SrCu2Sb2(100) surface in P4/nmm, no. 129, 4.5 Å film by DFT (PBEsol) → density of states within about 0.2 eV of the Fermi level 0.405 states/eV per atom
Zr2PdZn(110) surface in P4/mmm, no. 123, 9.5 Å film by PET-OMat-S (machine-learned potential) → surface energy 1.4 J/m²